Q: What does DFT-r2SCAN give for ZrFe$_{4}$Zn (F-43m)?
A: The Im ε$_{inter}$ at ħω = 3 eV is 16 and the Im ε$_{inter}$ at ħω = 5 eV is 9.5.

Q: What does DFT-r2SCAN give for Co$_{3}$PdSb$_{8}$ (P2/m)?
A: The Im ε$_{inter}$ at ħω = 0.5 eV is 12, the Im ε$_{inter}$ at ħω = 0.75 eV is 10, the Im ε$_{inter}$ at ħω = 1 eV is 18, the Im ε$_{inter}$ at ħω = 1.25 eV is 27, the Im ε$_{inter}$ at ħω = 1.5 eV is 25 and the Im ε$_{inter}$ at ħω = 2 eV is 25.

Task: estimate the DFT-r2SCAN result for Sc$_{5}$Pd$_{2}$As (I4/mcm).
Answer: Im ε$_{inter}$ at ħω = 3 eV 8.6 and Im ε$_{inter}$ at ħω = 5 eV 8.6

Task: estimate the DFT-r2SCAN result for Fe$_{3}$Zn$_{4}$ (I4/mmm).
Answer: Im ε$_{inter}$ at ħω = 0.5 eV 77, Im ε$_{inter}$ at ħω = 0.75 eV 40, Im ε$_{inter}$ at ħω = 1 eV 29, Im ε$_{inter}$ at ħω = 1.25 eV 23, Im ε$_{inter}$ at ħω = 1.5 eV 19 and Im ε$_{inter}$ at ħω = 2 eV 15

Task: estimate the DFT-r2SCAN result for Ca$_{3}$InGa$_{2}$ (P4/mmm).
Answer: Im ε$_{inter}$ at ħω = 3 eV 9.0 and Im ε$_{inter}$ at ħω = 5 eV 4.3

Task: estimate the DFT-r2SCAN result for ZrPd$_{15}$Sn$_{4}$ (P4/mmm).
Answer: Im ε$_{inter}$ at ħω = 3 eV 13 and Im ε$_{inter}$ at ħω = 5 eV 6.6

Q: What does DFT-r2SCAN give for Pd4AgSe (P21/m)?
A: The Im ε$_{inter}$ at ħω = 3 eV is 12 and the Im ε$_{inter}$ at ħω = 5 eV is 4.5.

Task: estimate the DFT-r2SCAN result for Zr$_{5}$Ru$_{6}$Al (Immm).
Answer: Im ε$_{inter}$ at ħω = 3 eV 23 and Im ε$_{inter}$ at ħω = 5 eV 16

Q: What does DFT-r2SCAN give for NiRh$_{3}$B$_{2}$ (C2/m)?
A: The Im ε$_{inter}$ at ħω = 3 eV is 11 and the Im ε$_{inter}$ at ħω = 5 eV is 9.1.

Q: What does DFT-r2SCAN give for Sc$_{4}$AgAu$_{2}$Ga (R-3m)?
A: The Im ε$_{inter}$ at ħω = 3 eV is 8.8 and the Im ε$_{inter}$ at ħω = 5 eV is 8.0.

Task: estimate the r²SCAN+rVV10 result for Y4AuBiSe2 (P2/m).
Answer: Im ε$_{inter}$ at ħω = 0.5 eV 35, Im ε$_{inter}$ at ħω = 0.75 eV 30, Im ε$_{inter}$ at ħω = 1 eV 21, Im ε$_{inter}$ at ħω = 1.25 eV 13, Im ε$_{inter}$ at ħω = 1.5 eV 11 and Im ε$_{inter}$ at ħω = 2 eV 7.0

Task: estimate the DFT-r2SCAN result for Ca2Pd3PtSn4 (P-4m2).
Answer: Im ε$_{inter}$ at ħω = 3 eV 4.7 and Im ε$_{inter}$ at ħω = 5 eV 6.9

Task: estimate the DFT-r2SCAN result for Y$_{4}$Rh$_{7}$Ge$_{6}$ (Im-3m).
Answer: Im ε$_{inter}$ at ħω = 0.5 eV 62, Im ε$_{inter}$ at ħω = 0.75 eV 26, Im ε$_{inter}$ at ħω = 1 eV 16, Im ε$_{inter}$ at ħω = 1.25 eV 16, Im ε$_{inter}$ at ħω = 1.5 eV 22 and Im ε$_{inter}$ at ħω = 2 eV 27

Task: estimate the DFT-r2SCAN result for ZrTi$_{4}$Ru (C2/m).
Answer: Im ε$_{inter}$ at ħω = 0.5 eV 75, Im ε$_{inter}$ at ħω = 0.75 eV 45, Im ε$_{inter}$ at ħω = 1 eV 34, Im ε$_{inter}$ at ħω = 1.25 eV 31, Im ε$_{inter}$ at ħω = 1.5 eV 31 and Im ε$_{inter}$ at ħω = 2 eV 27

Task: estimate the DFT-r2SCAN result for Sr$_{2}$PdAg$_{3}$Ga$_{4}$ (P-4m2).
Answer: Im ε$_{inter}$ at ħω = 0.5 eV 68, Im ε$_{inter}$ at ħω = 0.75 eV 51, Im ε$_{inter}$ at ħω = 1 eV 39, Im ε$_{inter}$ at ħω = 1.25 eV 31, Im ε$_{inter}$ at ħω = 1.5 eV 21 and Im ε$_{inter}$ at ħω = 2 eV 10

Task: estimate the DFT-r2SCAN result for Sc$_{4}$Pt$_{5}$Cu (P4/mmm).
Answer: Im ε$_{inter}$ at ħω = 3 eV 8.8 and Im ε$_{inter}$ at ħω = 5 eV 13